DFT results

Q: What does r²SCAN give for a vacancy of O next to a vacancy of O in Si2N2O [Cmc21] (charge 0) (remark: such values missed their lab check)?
A: The ΔE<sub>B</sub>(N 1s) relative to the perfect crystal (initial state, mean of 2 atoms 2.0 Å from the defect centre) is 0.18 eV, the ΔE<sub>B</sub>(N 1s) relative to the perfect crystal (initial state, mean of 2 atoms 2.6 Å from the defect centre) is 0.11 eV, the defect-induced change in the 1s binding energy of one nitrogen atom 3.1 Å from the center of the defect (initial-state model, relative to the perfect crystal) is 0.16 eV, the defect-induced change in the 1s binding energy of one nitrogen atom 3.2 Å from the center of the defect (initial-state model, relative to the perfect crystal) is 0.16 eV, the ΔE<sub>B</sub>(N 1s) relative to the perfect crystal (initial state, mean of 2 atoms 3.5 Å from the defect centre) is 0.17 eV and the ΔE<sub>B</sub>(N 1s) relative to the perfect crystal (initial state, mean of 2 atoms 3.7 Å from the defect centre) is 0.10 eV.

Q: What does r²SCAN give for a Ga–O defect pair (Ga<sub>Al</sub>–O<sub>N</sub>) in wurtzite aluminum nitride (charge state +1) (remark: such values missed their lab check)?
A: The ΔE<sub>B</sub>(N 1s) relative to the perfect crystal (initial state, mean of 3 atoms 2.4 Å from the defect centre) is 0.89 eV, the defect-induced change in the 1s binding energy of one nitrogen atom 2.9 Å from the center of the defect (initial-state model, relative to the perfect crystal) is 0.61 eV, the defect-induced change in the 1s binding energy of one nitrogen atom 3.2 Å from the center of the defect (initial-state model, relative to the perfect crystal) is 0.60 eV, the ΔE<sub>B</sub>(N 1s) relative to the perfect crystal (initial state, mean of 2 atoms 3.7 Å from the defect centre) is 0.55 eV and the ΔE<sub>B</sub>(N 1s) relative to the perfect crystal (initial state, mean of 2 atoms 3.9 Å from the defect centre) is 0.52 eV.

Task: estimate the r²SCAN result for a P–O defect pair (P<sub>Si</sub>–O<sub>i</sub>) in β-silicon nitride (charge state -1) (remark: such values missed their lab check).
Answer: defect-induced change in the 1s binding energy of one nitrogen atom 5.6 Å from the center of the defect (initial-state model, relative to the perfect crystal) -0.83 eV

Task: estimate the r²SCAN result for a B–N defect pair (B<sub>Ga</sub>–N<sub>i</sub>) in alpha-gallium nitride (charge state -1) (remark: such values missed their lab check).
Answer: defect-induced change in the 1s binding energy of one nitrogen atom 0.7 Å from the center of the defect (initial-state model, relative to the perfect crystal) -1.47 eV, defect-induced change in the 1s binding energy of one nitrogen atom 1.8 Å from the center of the defect (initial-state model, relative to the perfect crystal) -0.95 eV, defect-induced change in the 1s binding energy of one nitrogen atom 2.0 Å from the center of the defect (initial-state model, relative to the perfect crystal) -0.16 eV, ΔE<sub>B</sub>(N 1s) relative to the perfect crystal (initial state, mean of 2 atoms 2.1 Å from the defect centre) -0.30 eV and ΔE<sub>B</sub>(N 1s) relative to the perfect crystal (initial state, mean of 2 atoms 3.3 Å from the defect centre) -0.63 eV

Task: estimate the r²SCAN result for a C–O defect pair (C<sub>B</sub>–O<sub>N</sub>) in c-boron nitride (charge state 0) (remark: such values missed their lab check).
Answer: ΔE<sub>B</sub>(N 1s) relative to the perfect crystal (initial state, mean of 3 atoms 2.0 Å from the defect centre) 0.77 eV, ΔE<sub>B</sub>(N 1s) relative to the perfect crystal (initial state, mean of 2 atoms 2.7 Å from the defect centre) 0.17 eV and ΔE<sub>B</sub>(N 1s) relative to the perfect crystal (initial state, mean of 3 atoms 3.3 Å from the defect centre) -0.01 eV